{"formula": "corundum (Al2O3)", "case": "Ga dopant on an Al site complexed with a Mg dopant on an Al site (Ga_Al–Mg_Al), charge +2, spin 3/2, about C1 symmetry, nucleus: Ga with 6 O at 1.87 to 2.08 Å, part of the defect, 4.92 Å from the atom with the most spin", "xc": "r2SCAN on HSE06 geometries", "net unpaired spin inside the atomic Voronoi polyhedron [electrons]": 0.001}